- bare (0001)-oriented ruthenium surface, surface Ru atom (bonded to 9 Ru, and to Cl of the adsorbate; level with the adsorbate-free surface's top heavy atom; one of 4 alike) beside reacted SiCl4 (split into Cl3Si (on Ru) and Cl (on Ru)), coverage 0.99 per nm²: r2SCAN+rVV10 (remark: other products may be lower) min. Ru-Ru bond distance 2.58 Å, length of the longest ruthenium–ruthenium bond 2.74 Å, d(Ru–Cl_ads) 2.45 Å